DFT results

According to HSE06 on r2SCAN geometries, an O atom (bonded to 3 In and 1 Zn; 3.39 Å from the defect) at an O vacancy (charge 0; the missing O was bonded to 2 In and 1 Ga; nearest metals In at 1.7 Å, In at 1.8 Å, Ga at 2.4 Å, Ga at 3.5 Å and In at 3.7 Å) in amorphous phase of InGaZnO4 (270 K/ps quench) (remark: such values missed their lab check; a learned potential made the glass; includes a lasting rearrangement of the glass) has a ¹⁷O quadrupole coupling constant (C_Q) of 1.39 MHz.